DFT results

With DFT (r2SCAN), we obtain for Ba3Zr2TiO9 (space group P4/mmm) a volume per atom of 14.2 Å^3/atom.
With PET-OMat-S (machine-learned potential), we obtain for cubic GeSn₅N₈ (space group F4̄3m, No. 216) (-3% uniaxial deformation along [001]) a total energy per atom referenced to zero strain of 7.187 meV/atom and a σ_uniaxial (tensile > 0) of -5.805 GPa.
With DFT (LDA), we obtain for monoclinic Ge₂SiN₄ (space group P2₁/m, No. 11) (+3% biaxial strain parallel to (001)) a directionally averaged hole effective mass (harmonic mean) of 1.208 m₀ and an average in-plane normal stress (+ tensile, − compressive) of 11.01 GPa.
With revPBE+D3(BJ), we obtain for lonsdaleite (C) (space group P63/mmc) (+0.8% biaxial strain in the (0001) plane) a directionally averaged hole effective mass (harmonic mean) of 0.456 m₀, a total energy per atom referenced to zero strain of 2.913 meV/atom and an average in-plane normal stress (+ tensile, − compressive) of 10.22 GPa. Experimentally, unstrained C (diamond, Fd-3m) has a hole mass of 1.1 m_e (300 K).